ferroelectric orthorhombic hafnium(IV) oxide, silicon–vacancy defect pair (Si_Hf–V_O), charge -3, spin 1/2, on the O site with 3 Hf at a mean 2.10 Å, about C1 symmetry, nucleus: Si with 2 O at 1.76 to 1.79 Å and 2 Hf at 2.59 to 2.83 Å, part of the defect and with the most spin
functional: DD-PBE0 on HSE06 geometries
remark: the electron may be partly the host's own; the isotropic part lacks core polarization
Si-29 contact hyperfine constant: -210 MHz
²⁹Si dipolar hyperfine coupling T (A∥ = a_iso + 2T): -25.6 MHz

reaction Zr(cyclo[CCHCHCHCH])(CH3)2(Cp)* → Zr(CH3)2(Cp)* + cyclo[CCHCHCHCH]* on Si-terminated ZrSi2(021) (axes c < a < b)
functional: r2SCAN+rVV10//rev-vdW-DF2
remark: this method puts whole depositions too far uphill
Δ_rE for separately adsorbed species: -0.04 eV

α-Al2O3 (space group R-3c), Mo on Al's site, charge -1, spin 1, about C3 symmetry, nucleus: Mo with 6 O at 2.10 to 2.12 Å, part of the defect and with the most spin
functional: hybrid DFT (HSE06)
Voronoi spin population of the atom: 1.594 electrons
net s-electron spin within the atom's projector augmented-wave sphere: 0.005 electrons
p-orbital spin population in the atom's PAW sphere: -0.002 electrons
d-orbital spin population in the atom's PAW sphere: 1.408 electrons
f-orbital spin population in the atom's PAW sphere: 0.001 electrons

substitutional C on an O site with added H near the amorphous SiO2/amorphous InGaZnO4 interface, 6.7 Å into the a-InGaZnO4 from interface 2
functional: HISS
remark: one site in one model; the glass itself may hold the carrier; the passivant doesn't stay bonded at the defect; a nearby site is lower; a lower state of another sort isn't counted; includes a wider rearrangement of the stack; an unsure charge correction; its depth differs with its charge; the same calculation in HSE06 missed its lab check
(+7/+3) charge transition level above the a-InGaZnO4 VBM: 3.15 eV